Simulation summary

compound, symmetry, case, method, N↑ − N↓ in the atom's Voronoi cell [electrons]
diamond cubic Si, Fd-3m, "interstitial Fe, charge 0, spin 1, about Td symmetry, nucleus: Si with 4 Si at 2.35 to 2.38 Å and 1 Fe at 2.74 Å, 2.74 Å from the atom with the most spin, mean of 6 alike", r2SCAN on HSE06 geometries, -0.030